Formula, System, Method, Site-projected magnetic moment of the Al (atomic spheres) at 4.11 fs [Bohr magnetons], Site-projected magnetic moment of the Al (atomic spheres) at 8.5 fs [Bohr magnetons], Site-projected magnetic moment of the Al (atomic spheres) at 12.38 fs [Bohr magnetons], Site-projected magnetic moment of the Al (atomic spheres) at 17.34 fs [Bohr magnetons], Site-projected magnetic moment of the Al (atomic spheres) at 22.76 fs [Bohr magnetons], Site-projected magnetic moment of the Al (atomic spheres) at 27.68 fs [Bohr magnetons]
AlN (10-10) bearing one OH on every topmost Al atom and one H on every topmost N atom, "recoil ejection of Al from the surface, 0.93 nm² slab at 0 K, Al launched at 24.74 eV along the outward normal from 3.09 Å below the top atom, 4 bonds to substrate N, single run", r²SCAN molecular dynamics, 0.00, 0.00, 0.00, 0.00, 0.11, 0.17